crystal, symmetry, system, functional, remark, substitutional energy [eV]
LaAu5, P6/mmm, "Ta substituting for La, 1 in 6", r2SCAN+SOC, doubtful: it includes the strain energy of another functional's geometry, 4.8